BaAg2Zn4 (I4/mmm)
functional: r2SCAN
permittivity at 633 nm (ε1): -3.8
permittivity at 633 nm (ε2): 24

NH4CaBr3 (P21)
functional: r2SCAN+rVV10
mean Bader basin volume (Ca): 13.7 Å³
mean Bader basin volume (N): 15.1 Å³
mean Bader basin volume (H): 3.1 Å³
mean Bader basin volume (Br): 40.3 Å³

La2Ni3CuGe4 (P-4m2)
functional: r2SCAN
elastic constant (C11): 206 GPa
elastic constant (C12): 52.8 GPa
elastic constant (C13): 89.6 GPa
elastic constant (C33): 176 GPa
elastic constant (C44): 70.3 GPa
elastic constant (C66): 43.2 GPa

Y5SbS4 (Immm)
functional: HSE06
calculated band gap: 0.00 eV

C38H30S2 (P-1)
functional: r2SCAN+rVV10
elastic constant (C45): 0.8 GPa
elastic constant (C46): 1.2 GPa
elastic constant (C56): -2.0 GPa

ordered Rb0.5K0.5AlBr4 (R-3)
functional: r2SCAN+SOC
valence spin splitting: 0.00 meV
valence spin splitting coefficient α: 0.00 eV Å
conduction spin splitting: 0.00 meV
conduction spin splitting coefficient α: 0.00 eV Å

Ca2Cu4Zn3Al (P-4m2)
functional: r2SCAN
resistivity times mean free path along worst axis: 16.0 ×10⁻¹⁶ Ω m²

Mg3NpZr2N6 (C2/m)
functional: r2SCAN
electron mass (along c): 0.31 m_e
electron mass (along b): 0.31 m_e
electron mass (normal to the bc plane): 4.8 m_e

Y2Ni4Ge3Si (P-4m2)
functional: r2SCAN
mean Bader charge (Y): 1.74 e
mean Bader charge (Ni): -0.58 e
mean Bader charge (Ge): -0.40 e
mean Bader charge (Si): 0.03 e

Na3IrH6 (Pnma)
functional: r2SCAN+SOC
valence spin splitting: 0.00 meV
valence spin splitting coefficient α: 0.00 eV Å
conduction spin splitting: 0.00 meV
conduction spin splitting coefficient α: 0.00 eV Å

CaLaY2Sb4 (P2/m)
functional: r2SCAN+rVV10
resistivity times mean free path along worst axis: 42.8 ×10⁻¹⁶ Ω m²

AgPdO2 (P2/m)
functional: HSE06
calculated least direct gap: 1.80 eV
calculated band gap with spin-orbit coupling: 1.24 eV